Calculated properties

Crystal  System  Method  Remark  Result
bare Si(100) p(2×2) surface with tilted dimers  surface Si atom (bonded to 3 Si, and to C of the adsorbate; 0.5 Å below the adsorbate-free surface's top heavy atom) beside intact adsorbed Mo(CO)6, areal coverage of 0.85 per square nanometer  r2SCAN ΔSCF on r2SCAN+rVV10 geometries  its lab check passed, but had no case like this; at best metastable, as a reacted form is lower  silicon 2p3/2 ionisation energy referred to the adsorbate-free surface's vacuum level after calibration against a single measured line 104.27 eV; Si 2p3/2 binding energy shift relative to the substrate peak 0.03 eV; Si 2p3/2 CLS in the initial-state approximation, relative to the substrate peak -0.02 eV; Si 2p3/2 final-state shift vs. the substrate line 0.05 eV
Si0.5Ge0.5(100)-(2×1), with one H on each dimer atom  surface Si atom (bonded to H, Si and Ge, and to C of the adsorbate; level with the adsorbate-free surface's top heavy atom) beside reacted CF2 (inserted into a surface Ge-Si bond), coverage 0.82 per nm²  HSE06 ΔSCF on r2SCAN+rVV10 geometries  one random arrangement of the alloy; other products may be lower  silicon 2p3/2 ionisation energy referred to the adsorbate-free surface's vacuum level after calibration against a single measured line 104.41 eV; Si 2p3/2 binding energy shift relative to the substrate peak 0.40 eV
bare CoSi2(111), ending in a Si-Co-Si trilayer  surface Si atom (bonded to 3 Co and 3 Si, and to Cl of the adsorbate; level with the adsorbate-free surface's top heavy atom) beside reacted SiH2Cl2 (split into ClH2Si (on Co and Si) and Cl (on Co and Si)), coverage 0.91 per nm²  PBEsol ΔSCF on r2SCAN+rVV10 geometries  its lab check passed, but had no case like this; other products may be lower  Si 2p3/2 core-level binding energy relative to EF (calibrated against one experimental peak) 99.78 eV; Si 2p3/2 binding energy shift relative to the substrate peak 0.20 eV
bare NiSi (010) substrate (Pnma axes, b < a, c)  surface Si atom (bonded to 4 Ni and Si, and to Cl and Ta of the adsorbate; level with the adsorbate-free surface's top heavy atom) beside intact adsorbed TaCl5, areal coverage of 0.89 per square nanometer  r2SCAN ΔSCF on r2SCAN+rVV10 geometries  its lab check passed, but had no case like this; the thin slab distorts; the surface is metastable, as it has a lower form; at best metastable, as a reacted form is lower  Si 2p3/2 core-level binding energy relative to EF (calibrated against one experimental peak) 100.24 eV; Si 2p3/2 binding energy shift relative to the substrate peak 0.67 eV; Si 2p3/2 CLS in the initial-state approximation, relative to the substrate peak 0.59 eV; Si 2p3/2 final-state shift vs. the substrate line 0.08 eV
amorphous SiO2 surface with OH at an areal density of 4.1 nm⁻²  Si atom (in Cl4Si2; bonded to Cl and Si, and to 2 O of the surface) of the adsorbed product of the step O-H* + O-Si(SiCl3)Cl2* → (O)2Si(SiCl3)Cl* + HCl (earlier: Si2Cl6 binds at O-H and loses Cl as HCl; SiCl3 = trichlorosilyl), areal coverage of 0.69 per square nanometer  PBEsol ΔSCF on r2SCAN+rVV10 geometries  its lab check passed, but had no case like this; one small patch, and a learned potential made the glass; the surface is metastable, as it has a lower form; the product may have lower forms  silicon 2p3/2 ionisation energy referred to the adsorbate-free surface's vacuum level after calibration against a single measured line 108.36 eV; Si 2p3/2 binding energy shift relative to the substrate peak -0.23 eV
β-Si3N4(0001) with 6.0 NH2 and 6.0 NH per nm²  surface Si atom (bonded to 3 N, and to O of the adsorbate; 1.5 Å below the adsorbate-free surface's top heavy atom) beside reacted W(CO)6 (turned into C6H2NO6W (with NH2 from the slab, on Si)), coverage 0.67 per nm²  PBEsol ΔSCF on r2SCAN+rVV10 geometries  its lab check passed, but had no case like this; other products may be lower  silicon 2p3/2 ionisation energy referred to the adsorbate-free surface's vacuum level after calibration against a single measured line 105.19 eV; Si 2p3/2 binding energy shift relative to the substrate peak 0.64 eV
Mo(110), with half a layer of O in threefold hollows (2×1)  Si atom (in C2H8NSi; bonded to 2 H and N, and to O of the surface) of reacted SiH3(NMe2) (split into C2H8NSi (on Mo and O) and H (on Mo)), coverage 0.89 per nm²  RPBE ΔSCF on r2SCAN+rVV10 geometries  its lab check passed, but had no case like this; other products may be lower  Si 2p3/2 core-level binding energy relative to EF (calibrated against one experimental peak) 101.76 eV
bare C54-TiSi2(001)  -  PBEsol ΔSCF on r2SCAN+rVV10 geometries  its lab check passed, but had no case like this; the thin slab distorts; the surface is metastable, as it has a lower form  Si 2p3/2 core-electron binding energy (CEBE) in the bulk interior, with respect to EF and calibrated to a single experimental line 99.16 eV